{"formula": "Ga2IrO6", "sg": "Pnnm", "xc": "HSE", "density of electronic states g(E) within roughly 0.4 eV on either side of the Fermi level [states/eV per atom]": 0.158}
{"formula": "Nb2CSi", "sg": "P63/mmc", "case": "(11-20) surface, 8.0 Å film", "xc": "r²SCAN", "surface energy per unit area [J/m²]": 2.5}
{"formula": "RbCl", "sg": "R3m", "case": "Cs substituting for Rb (site 1 of 2), 1 in 14", "xc": "r²SCAN", "length of lattice vector a [angstrom]": 4.578, "unit-cell edge length c [angstrom]": 24.20, "⟨d⟩ from the doped site to its 6 NNs [angstrom]": 3.409, "lattice volume change on a per-atom basis [%]": 1.388}
{"formula": "(110)-oriented Ru5Zr4Y surface", "sg": "P4/mmm", "case": "6.9 Å film", "xc": "GGA-PBEsol", "calculated band gap [eV]": 0.0}
{"formula": "AlAg", "sg": "P3m1", "case": "aluminum-site zinc (site 1 of 3), 3.7% Zn", "xc": "r²SCAN", "length of lattice vector a [angstrom]": 2.930, "unit-cell edge length c [angstrom]": 13.31, "⟨d⟩ from the doped site to its 12 NNs [angstrom]": 2.847, "lattice volume change on a per-atom basis [%]": -0.147}
{"formula": "Pb2FeNbO6", "sg": "Amm2", "case": "neutral O vacancy (next to 2 Fe), 30-atom cell, from the pure elements", "xc": "GGA-PBEsol", "remark": "not the ground state", "ΔEf [eV]": 3.2}
{"formula": "PbBa2B6O12", "sg": "R-3", "case": "neutral lead interstitial, 42-atom cell, from the pure elements", "xc": "MACE-MPA-0 (machine-learned potential)", "ΔEf [eV]": 2.3}
{"formula": "NaBaSrO6I", "sg": "F-43m", "xc": "HSE", "calculated band gap [eV]": 3.6}
{"formula": "Al4RhMg2Ge2", "sg": "C2/m", "case": "neutral aluminum monovacancy, 36-atom cell, from the pure elements", "xc": "r²SCAN", "ΔEf [eV]": 1.2}
{"formula": "(110)-oriented NiMnN2 surface", "sg": "I-42d", "case": "9.0 Å film", "xc": "HSEsol", "remark": "doubtful: it includes the strain energy of another functional's geometry", "surface energy per unit area [J/m²]": 1.3}
{"formula": "(110)-oriented Ru5CrSi4 surface", "sg": "P4/mmm", "case": "8.2 Å film", "xc": "HSE", "remark": "not the ground state; doubtful: it includes the strain energy of another functional's geometry", "surface energy per unit area [J/m²]": 2.1}
{"formula": "Ni9Y2La", "sg": "C2/m", "xc": "r²SCAN", "length of lattice vector a [angstrom]": 8.619, "b-axis length [angstrom]": 4.972, "unit-cell edge length c [angstrom]": 8.573}
{"formula": "Ni8Ru", "sg": "I4/mmm", "xc": "PET-OMat-S (machine-learned potential)", "bulk modulus B0 [GPa]": 196}
{"formula": "α-GeS", "experiment": "formation enthalpy = -69 kJ/mol (orthorhombic)", "xc": "LDA", "remark": "doubtful: it includes the strain energy of another functional's geometry", "ΔHf [eV atom⁻¹]": -0.4}
{"formula": "NiAu7", "sg": "Fm-3m", "case": "Ag substituting for Au (next to 10 Au and 2 Ni), 1 in 28", "xc": "GGA-PBEsol", "energy of substitution [eV]": -0.1}
{"formula": "Co6Cr2MnGe3", "sg": "C2/m", "xc": "PET-OMat-S (machine-learned potential)", "mean atomic volume [Å³ per atom]": 12}
{"formula": "ordered Ba0.5Sr0.5AlNbO5", "sg": "C2", "xc": "HSE", "calculated band gap [eV]": 4.7}
{"formula": "(100)-oriented orthorhombic InAgS2 surface", "case": "14.0 Å film", "experiment": "bulk InAgS2 (orthorhombic, Pna21): band gap = 1.96 eV (single crystal)", "xc": "HSE", "calculated band gap [eV]": 1.8}
{"formula": "InGaAlN3", "sg": "Cc", "case": "Si substituting for N (next to 1 Al, 2 Ga and 1 In), 4.17% Si", "xc": "GGA-PBEsol", "total magnetization of the cell [μ_B]": 1, "maximum spin magnetic moment on a single atom [μ_B]": 0.230}
{"formula": "B11 AuTi", "case": "titanium-site bismuth, 1 in 16", "xc": "r²SCAN", "density of electronic states g(E) within roughly 0.4 eV on either side of the Fermi level [states/eV per atom]": 0.542}
{"formula": "Ca3Au8Sn3", "sg": "P-1", "case": "neutral O interstitial, 28-atom cell, from the pure elements", "xc": "SevenNet-l3i5 (machine-learned potential)", "ΔEf [eV]": -2.0}
{"formula": "(010)-oriented AgMgCl3 surface", "sg": "P21/m", "case": "13.0 Å film", "xc": "r²SCAN", "calculated Eg^dir [eV]": 3.435}
{"formula": "ordered Mg0.25Zn0.75S0.875Se0.125", "sg": "Cm", "case": "zinc-site copper (site 1 of 6), 1 in 12", "xc": "SevenNet-l3i5 (machine-learned potential)", "energy of substitution [eV]": 1.4}
{"formula": "(100)-oriented Sn2Zn2Sr surface", "sg": "P21/m", "case": "14.0 Å film", "xc": "r²SCAN+rVV10", "remark": "doubtful", "density of electronic states g(E) within roughly 0.2 eV on either side of the Fermi level [states/eV per atom]": 0.261}